a Si vacancy with 2 N in place of 2 C beside it near the interface of nitrided SiO2 on the polar faces of 4H-SiC, 3.2 Å into the 4H-SiC from interface 1, the Si face, (0001), of 4H-SiC against nitrided SiO2 / HSE (remark: one site in one model; the defect moves or rebonds away from this site; its rebonding leaves an atom further out short of a bond; not checked against measurements) / passivation reaction energy (negative if exothermic) exchanging atoms with N2 molecules and graphite (Fermi level at mid-gap of 4H-SiC): -5.23 eV